compound & system & method & remark & ²H quadrupolar coupling constant (C_Q) [MHz] & quadrupolar asymmetry parameter η_Q \\
\hline
amorphous In-Ga-Zn oxide (In:Ga:Zn = 5:1:3) & H atom (of a hydroxyl; nearest O at 1.042 and 1.46 Å; its O has In at 2.12 Å (which has 5 O), In at 2.25 Å (6 O), In at 2.44 Å (6 O)) at interstitial H (charge +1; as a hydroxyl; nearest metals In at 2.6 Å, In at 2.6 Å, In at 2.7 Å, In at 2.7 Å and In at 2.8 Å) & DFT (r2SCAN) & such values missed their lab check, which had only other elements; a learned potential made the glass & 0.112 & 0.11 \\
amorphous oxide of In and Ga in the atomic ratio 2:1 & H atom (of a hydroxyl; nearest O at 1.011 and 1.57 Å; its O has Ga at 1.93 Å (which has 6 O), In at 2.08 Å (5 O)) at an O vacancy holding two H (charge +2; as one H on metal and a hydroxyl; the missing O was bonded to 2 In and 2 Ga; nearest metals Ga at 1.8 Å, Ga at 1.9 Å, In at 2.7 Å, In at 3.2 Å and Ga at 3.5 Å) & LAK on r2SCAN geometries & such values missed their lab check, which had only other elements; a learned potential made the glass; includes a lasting rearrangement of the glass & 0.162 & 0.09 \\
amorphous oxide of In and Zn in the atomic ratio 2:1 & H atom (of a hydroxyl; nearest O at 0.978 and 1.97 Å; its O has Zn at 2.13 Å (which has 5 O), In at 2.17 Å (6 O), In at 2.27 Å (6 O)) at interstitial H (charge +1; as a hydroxyl; nearest metals Zn at 2.4 Å, In at 2.5 Å, Zn at 2.5 Å, In at 2.9 Å and Zn at 3.1 Å) & DFT (r2SCAN) & such values missed their lab check, which had only other elements; a learned potential made the glass & 0.259 & 0.04 \\
amorphous In2O3 & H atom (neighbours In at 1.91 Å (which has 5 O), In at 2.08 Å (5 O); nearest O at 2.65 and 2.69 Å) at an O vacancy holding one H (charge +1; as H on metal; the missing O was bonded to 4 In; nearest metals In at 2.1 Å, In at 2.1 Å, In at 2.4 Å, In at 2.5 Å and In at 3.5 Å) & HSE06 on r2SCAN geometries & such values missed their lab check, which had only other elements; a learned potential made the glass & 0.033 & 0.64 \\
amorphous In-Zn oxide (In:Zn = 5:1) & H atom (neighbours In at 1.87 Å (which has 5 O), In at 1.94 Å (5 O), In at 2.33 Å (5 O); nearest O at 2.37 and 2.40 Å) at interstitial H (charge -1; as H on metal; nearest metals In at 1.9 Å, In at 1.9 Å, In at 2.3 Å, In at 3.0 Å and Zn at 3.6 Å) & LAK on r2SCAN geometries & such values missed their lab check, which had only other elements; a learned potential made the glass; usually not the lowest form at this charge & -0.040 & 0.74 \\
amorphous oxide of In and Ga in the atomic ratio 1:2 & H atom (neighbours Ga at 1.51 Å (which has 3 O); nearest O at 2.10 and 2.59 Å) at an O vacancy with one H 3.4 Å away (charge +1; as H on metal; the missing O was bonded to 1 In and 3 Ga; the metals nearest to the vacant site are Ga at 1.8 Å, Ga at 2.0 Å, Ga at 2.2 Å, In at 2.7 Å and Ga at 3.3 Å) & DFT (r2SCAN) & such values missed their lab check, which had only other elements; a learned potential made the glass & 0.090 & 0.04 \\
amorphous oxide of In and Ga in the atomic ratio 1:1 & H atom (of a hydroxyl; nearest O at 1.014 and 1.57 Å; its O has Ga at 1.87 Å (which has 4 O), Ga at 1.88 Å (4 O)) at interstitial H (charge +1; as a hydroxyl; nearest metals Ga at 2.3 Å, Ga at 2.4 Å, Ga at 2.7 Å, Ga at 2.8 Å and In at 2.9 Å) & LAK on r2SCAN geometries & such values missed their lab check, which had only other elements; a learned potential made the glass & 0.158 & 0.19 \\
amorphous InGaZnO4 & H atom (neighbours Zn at 1.58 Å (which has 4 O), Zn at 1.90 Å (4 O); nearest O at 2.32 and 2.70 Å) at an O vacancy with one H 2.7 Å away (charge -1; as H on metal; the missing O was bonded to 1 In and 3 Zn; the metals nearest to the vacant site are In at 1.4 Å, Zn at 2.2 Å, Zn at 2.4 Å, Zn at 3.0 Å and In at 3.2 Å) & DFT (r2SCAN) & such values missed their lab check, which had only other elements; a learned potential made the glass; metals trap two of the electrons, and in HSE06 such forms are almost never as stable as charge +1; includes a lasting rearrangement of the glass & 0.076 & 0.13 \\
amorphous oxide of Ga and Zn in the atomic ratio 1:1 & H atom (neighbours Ga at 1.55 Å (which has 4 O), Zn at 2.11 Å (4 O); nearest O at 2.28 and 2.48 Å) at interstitial H (charge -1; as H on metal; nearest metals Ga at 1.5 Å, Zn at 2.1 Å, Ga at 2.7 Å, Zn at 2.9 Å and Ga at 3.1 Å) & HSE06 on r2SCAN geometries & such values missed their lab check, which had only other elements; a learned potential made the glass; usually not the lowest form at this charge; includes a lasting rearrangement of the glass & 0.088 & 0.05 \\
amorphous oxide of Ga and Zn in the atomic ratio 1:5 & H atom (neighbours Zn at 1.68 Å (which has 3 O), Zn at 1.90 Å (3 O), Zn at 2.09 Å (4 O); nearest O at 2.65 and 2.95 Å) at an O vacancy holding one H (charge +1; as H on metal; the missing O was bonded to 1 Ga and 3 Zn; nearest metals Zn at 1.7 Å, Zn at 2.1 Å, Zn at 2.2 Å, Ga at 3.0 Å and Zn at 3.4 Å) & HSE06 on r2SCAN geometries & such values missed their lab check, which had only other elements; a learned potential made the glass & 0.055 & 0.30 \\
amorphous oxide with a metal composition of In:Ga:Zn = 1:1:2 & H atom (neighbours Zn at 1.60 Å (which has 3 O), Zn at 1.75 Å (4 O); nearest O at 2.58 and 2.63 Å) at an O vacancy holding one H (charge -1; as H on metal; the missing O was bonded to 1 Ga and 2 Zn; nearest metals Zn at 1.6 Å, Ga at 1.7 Å, Zn at 2.1 Å, Zn at 3.2 Å and Ga at 3.3 Å) & HSE06 on r2SCAN geometries & such values missed their lab check, which had only other elements; a learned potential made the glass; it may ionize in a larger cell; metals trap two of the electrons, and in HSE06 such forms are almost never as stable as charge +1 & 0.080 & 0.20 \\
amorphous oxide with a metal composition of In:Ga:Zn = 1:4:1 & H atom (neighbours Ga at 1.54 Å (which has 3 O); nearest O at 2.50 and 2.58 Å) at interstitial H (charge -1; as H on metal; nearest metals Ga at 1.5 Å, Ga at 2.6 Å, Ga at 2.6 Å, In at 2.9 Å and Zn at 3.2 Å) & HSE06 on r2SCAN geometries & such values missed their lab check, which had only other elements; a learned potential made the glass; usually not the lowest form at this charge; includes a lasting rearrangement of the glass & 0.079 & 0.06 \\
amorphous In-Ga-Zn oxide (In:Ga:Zn = 3:1:1) & H atom (neighbours In at 1.84 Å (which has 5 O), In at 1.97 Å (5 O), In at 2.38 Å (5 O); nearest O at 2.35 and 2.51 Å) at an O vacancy with one H 3.6 Å away (charge -1; as H on metal; the missing O was bonded to 3 In; the metals nearest to the vacant site are Ga at 1.7 Å, In at 1.7 Å, In at 2.3 Å, In at 3.1 Å and In at 3.1 Å) & LAK on r2SCAN geometries & such values missed their lab check, which had only other elements; a learned potential made the glass; it may ionize in a larger cell; metals trap two of the electrons, and in HSE06 such forms are almost never as stable as charge +1 & 0.047 & 0.75 \\
amorphous oxide with a metal composition of In:Ga:Zn = 5:1:6 & H atom (neighbours Zn at 1.71 Å (which has 3 O), In at 1.83 Å (4 O); nearest O at 2.51 and 2.52 Å) at an O vacancy holding one H (charge -1; as H on metal; the missing O was bonded to 2 In and 2 Zn; nearest metals Zn at 1.8 Å, In at 1.9 Å, In at 1.9 Å, Zn at 2.5 Å and Zn at 3.1 Å) & DFT (r2SCAN) & such values missed their lab check, which had only other elements; a learned potential made the glass; the structure isn't a minimum in HSE06; metals trap two of the electrons, and in HSE06 such forms are almost never as stable as charge +1 & 0.047 & 0.74 \\
amorphous oxide with a metal composition of In:Ga:Zn = 2:1:1 & H atom (neighbours Zn at 1.80 Å (which has 4 O), In at 1.98 Å (5 O), Zn at 2.07 Å (4 O), Zn at 2.17 Å (3 O); nearest O at 2.40 and 2.47 Å) at an O vacancy holding one H (charge -1; as H on metal; the missing O was bonded to 1 Ga and 2 Zn; nearest metals Zn at 1.6 Å, Ga at 1.6 Å, Zn at 2.6 Å, Zn at 2.7 Å and Zn at 3.4 Å) & DFT (r2SCAN) & such values missed their lab check, which had only other elements; a learned potential made the glass; it may ionize in a larger cell; metals trap two of the electrons, and in HSE06 such forms are almost never as stable as charge +1 & -0.025 & 0.13 \\
amorphous oxide of In and Zn in the atomic ratio 1:5 & H atom (neighbours Zn at 1.62 Å (which has 3 O); nearest O at 2.46 and 2.76 Å; H at 1.50 Å) at two interstitial H from a split H2 (charge 0; as one H on metal and a hydroxyl; the metals nearest to either H are Zn at 1.6 Å, Zn at 2.4 Å, Zn at 2.5 Å, In at 2.6 Å and In at 2.7 Å) & LAK on r2SCAN geometries & such values missed their lab check, which had only other elements; a learned potential made the glass; includes a lasting rearrangement of the glass & 0.056 & 0.43 \\
amorphous oxide of In and Ga in the atomic ratio 3:1 & H atom (of a hydroxyl; nearest O at 0.979 and 2.14 Å; its O has In at 2.19 Å (which has 6 O), In at 2.24 Å (6 O), In at 2.48 Å (6 O)) at interstitial H (charge +1; as a hydroxyl; nearest metals In at 2.5 Å, In at 2.7 Å, In at 2.9 Å, In at 3.0 Å and In at 3.1 Å) & HSE06 on r2SCAN geometries & such values missed their lab check, which had only other elements; a learned potential made the glass & 0.259 & 0.04 \\
amorphous oxide of In and Zn in the atomic ratio 1:2 & H atom (of a hydroxyl; nearest O at 0.976 and 1.90 Å; its O has Zn at 1.97 Å (which has 4 O), Zn at 2.19 Å (5 O)) at interstitial H (charge -1; as a hydroxyl; nearest metals Zn at 2.4 Å, Zn at 2.5 Å, Zn at 2.5 Å, Zn at 2.5 Å and In at 3.1 Å) & LAK on r2SCAN geometries & such values missed their lab check, which had only other elements; a learned potential made the glass; it may ionize in a larger cell; metals trap two of the electrons, and in HSE06 such forms are almost never as stable as charge +1; includes a lasting rearrangement of the glass & 0.259 & 0.07 \\
amorphous oxide with a metal composition of In:Ga:Zn = 3:2:1 & H atom (neighbours In at 1.89 Å (which has 4 O), In at 2.15 Å (5 O), In at 2.32 Å (5 O), In at 2.44 Å (5 O); nearest O at 2.56 and 2.60 Å) at an O vacancy holding one H (charge +1; as H on metal; the missing O was bonded to 4 In; nearest metals In at 2.0 Å, In at 2.2 Å, In at 2.2 Å, In at 2.3 Å and Ga at 3.3 Å) & DFT (r2SCAN) & such values missed their lab check, which had only other elements; a learned potential made the glass & 0.037 & 0.22 \\
amorphous oxide with a metal composition of In:Ga:Zn = 1:2:1 & H atom (neighbours Zn at 1.62 Å (which has 3 O), In at 1.80 Å (5 O); nearest O at 2.64 and 2.72 Å; H at 1.90 Å) at an O vacancy holding two H (charge 0; as two H on metals; the missing O was bonded to 2 In, 1 Ga and 1 Zn; nearest metals Zn at 2.1 Å, In at 2.2 Å, Ga at 2.3 Å, In at 2.4 Å and In at 3.3 Å) & HSE06 on r2SCAN geometries & such values missed their lab check, which had only other elements; a learned potential made the glass & 0.095 & 0.14 \\
amorphous oxide with a metal composition of In:Ga:Zn = 2:3:1 & H atom (neighbours Ga at 1.69 Å (which has 4 O), Ga at 1.80 Å (5 O); nearest O at 2.36 and 2.46 Å) at an O vacancy with one H 4.2 Å away (charge -1; as H on metal; the missing O was bonded to 2 In and 2 Ga; the metals nearest to the vacant site are In at 1.6 Å, Zn at 1.8 Å, Ga at 1.9 Å, Ga at 3.1 Å and Ga at 3.6 Å) & LAK on r2SCAN geometries & such values missed their lab check, which had only other elements; a learned potential made the glass; it may ionize in a larger cell; metals trap two of the electrons, and in HSE06 such forms are almost never as stable as charge +1 & 0.086 & 0.11 \\
amorphous oxide of In and Ga in the atomic ratio 1:5 & H atom (of a hydroxyl; nearest O at 0.991 and 1.68 Å; its O has Ga at 2.02 Å (which has 5 O), Ga at 2.15 Å (5 O), In at 2.32 Å (6 O)) at interstitial H (charge +1; as a hydroxyl; nearest metals Ga at 2.5 Å, Ga at 2.6 Å, In at 2.8 Å, Ga at 2.8 Å and Ga at 2.8 Å) & HSE06 on r2SCAN geometries & such values missed their lab check, which had only other elements; a learned potential made the glass; includes a lasting rearrangement of the glass & 0.215 & 0.05 \\
amorphous In-Ga-Zn oxide (In:Ga:Zn = 1:3:2) & H atom (neighbours Zn at 1.82 Å (which has 3 O), In at 1.96 Å (4 O), Zn at 2.00 Å (3 O); nearest O at 2.63 and 2.84 Å) at interstitial H (charge -1; as H on metal; nearest metals Zn at 1.8 Å, In at 2.0 Å, Zn at 2.0 Å, Ga at 3.1 Å and Zn at 3.6 Å) & HSE06 on r2SCAN geometries & such values missed their lab check, which had only other elements; a learned potential made the glass; usually not the lowest form at this charge; includes a lasting rearrangement of the glass; the sign means little, as η is near 1 & 0.037 & 0.96 \\
amorphous oxide of Ga and Zn in the atomic ratio 2:1 & H atom (neighbours Ga at 1.55 Å (which has 4 O), Ga at 1.94 Å (3 O); nearest O at 2.44 and 2.46 Å) at an O vacancy holding one H (charge -1; as H on metal; the missing O was bonded to 3 Ga; nearest metals Ga at 1.7 Å, Ga at 1.8 Å, Ga at 2.2 Å, Zn at 2.9 Å and Ga at 3.1 Å) & LAK on r2SCAN geometries & such values missed their lab check, which had only other elements; a learned potential made the glass; metals trap two of the electrons & 0.090 & 0.06 \\